amorphous La41Ti32Hf27 oxide by r2SCAN+rVV10 (remark: a learned potential made the glass) -> density 6.38 g/cm³
amorphous Si80Na15Zn5 oxide by r2SCAN+rVV10 (remark: a learned potential made the glass) -> electronic dielectric constant 2.23, static dielectric constant 5.19
amorphous (Nb₂O₅)₀.₁₄₉(PbO)₀.₁₈₄(TeO₂)₀.₆₆₇ by r2SCAN+rVV10 (remark: a learned potential made the glass) -> mean Born charge (Nb) 5.90 e, mean Born charge (O) -2.31 e, mean Born charge (Pb) 3.35 e, mean Born charge (Te) 4.29 e
amorphous O₆₆.₆₇Te₃₃.₃₃, N interstitial (Nᵢ) by hybrid DFT (HSE06) (remark: this method missed its lab check; a learned potential made the glass; only 2 of 6 sites gave a value) -> standard deviation over sites of the vertical level above valence band (charge -3 to -2) 0.14 eV
amorphous O₄₅.₄₅Hf₁₈.₁₈Si₁₈.₁₈N₁₈.₁₈, N-on-O antisite defect (N_O), averaged over sites, EF = E_VBM, relative to N₂ and O₂ molecules by DFT (r2SCAN) (remark: the same calculation in HSE06 failed its lab check in oxides; a learned potential made the glass) -> formation energy (charge +1) 4.12 eV, formation energy (charge 0) 4.67 eV, formation energy (charge -1) 5.24 eV
amorphous (SiO₂)₀.₇₁(B₂O₃)₀.₁₅₅(P₂O₅)₀.₁₃₅ by r2SCAN+rVV10 (remark: a learned potential made the glass; the cells have voids) -> harmonic heat capacity (500 K) 1.00 J/(g K), harmonic heat capacity (600 K) 1.08 J/(g K)
amorphous O₆₆.₆₇Ge₃₃.₃₃, S incorporated on the O site (S_O), average over sites by hybrid DFT (HSE06) (remark: this method missed its lab check; a learned potential made the glass; only 1 of 6 sites gave a value) -> vertical level above valence band (charge +1 to +2) -0.89 eV, vertical level below conduction band (charge +1 to +2) 6.20 eV
amorphous (MgO)₀.₃₃₉(SnO₂)₀.₃₁₆(In₂O₃)₀.₁₃(SiO₂)₀.₂₁₅ by r2SCAN with HSE06's shift (remark: a learned potential made the glass) -> refractive index at 633 nm 1.873
amorphous Si₈₉N₁₁ (2.247 g/cc) by r2SCAN+rVV10 (remark: a learned potential made the glass; this method failed its lab check; its conductivities tend to be low) -> Allen-Feldman thermal conductivity at 300 K 0.733 W/(m K), thermal diffusivity at 300 K 0.445 mm²/s
amorphous (SnO₂)₀.₅₇(SiO₂)₀.₂₉(WO₃)₀.₁₄ by r2SCAN+rVV10 (remark: a learned potential made the glass; this method failed its lab check; its conductivities tend to be low) -> Allen-Feldman thermal conductivity (100 K) 0.330 W/(m K), Allen-Feldman thermal conductivity (150 K) 0.425 W/(m K), Allen-Feldman thermal conductivity (200 K) 0.487 W/(m K), Allen-Feldman thermal conductivity (250 K) 0.530 W/(m K), Allen-Feldman thermal conductivity (400 K) 0.604 W/(m K), Allen-Feldman thermal conductivity (500 K) 0.628 W/(m K)
amorphous (Nb₂O₅)₀.₅(Ta₂O₅)₀.₅ by r2SCAN+rVV10 (remark: a learned potential made the glass) -> harmonic heat capacity (100 K) 0.154 J/(g K), harmonic heat capacity (150 K) 0.229 J/(g K), harmonic heat capacity (200 K) 0.288 J/(g K), harmonic heat capacity (250 K) 0.331 J/(g K), harmonic heat capacity (300 K) 0.364 J/(g K), harmonic heat capacity (400 K) 0.408 J/(g K)
amorphous Sb₂₃Se₅₁S₂₆ (at.%) by r2SCAN+rVV10 (remark: a learned potential made the glass; this method failed its lab check; its conductivities tend to be low) -> Allen-Feldman thermal conductivity (600 K) 0.143 W/(m K)